Calculated properties

AlCl3 on Al/Co-terminated CoAl(110) in the presence of preadsorbed cobalt (17.6 × 10¹⁴ atoms/cm²), 0.91 nm² cell by rev-vdW-DF2 (remark: an adsorbed state may be short-lived; it may split as it lands) -> minimum bond length from adsorbed-species aluminum to surface cobalt 2.32 Å, minimum bond length from adsorbed-species chlorine to surface cobalt 2.36 Å, longest Al-Cl bond length in the adsorbate 2.42 Å